r2SCAN meta-GGA predicts that Cs2PbF6 (#164) (at 3 GPa) has a volume of 18.1 Å³ per atom.

DFT (PBEsol) predicts that ScTaGa (#129) has a formation energy of -0.40 eV per atom.